DFT results

Within ωB97M-V//PBE0-D3(BJ), the gas-phase reaction Mg(iBu)Cl → MgCl + iBu (remark: not checked against measurements) is found to have an enthalpy of bond dissociation at 298 K of 259.2 kJ/mol, a Gibbs free energy of reaction at 298 K and 1 bar of 210 kJ/mol, a Gibbs free energy of reaction at 500 K and 1 bar of 175 kJ/mol and a Gibbs free energy of reaction at 700 K and 1 bar of 140 kJ/mol. the gas-phase reaction HfCp2(OH)2 → HfCp2(OH) + OH was studied in ωB97M-V//PBE0-D3(BJ) (remark: not checked against measurements), where its enthalpy of bond dissociation at 298 K equals 469.7 kJ/mol, its Gibbs free energy of reaction at 298 K and 1 bar equals 418 kJ/mol, its Gibbs free energy of reaction at 500 K and 1 bar equals 383 kJ/mol and its Gibbs free energy of reaction at 700 K and 1 bar equals 350 kJ/mol. Within CCSD(T)//PBE0-D3(BJ), the gas-phase reaction BEt → B + Et (remark: not checked against measurements) is found to have an enthalpy of bond dissociation at 298 K of 357.8 kJ/mol. the gas-phase reaction BMe2(SH) → BMe2 + SH was studied in ωB97M-V//PBE0-D3(BJ) (remark: not checked against measurements), where its enthalpy of bond dissociation at 298 K equals 462.1 kJ/mol, its Gibbs free energy of reaction at 298 K and 1 bar equals 414 kJ/mol, its Gibbs free energy of reaction at 500 K and 1 bar equals 381 kJ/mol and its Gibbs free energy of reaction at 700 K and 1 bar equals 347 kJ/mol.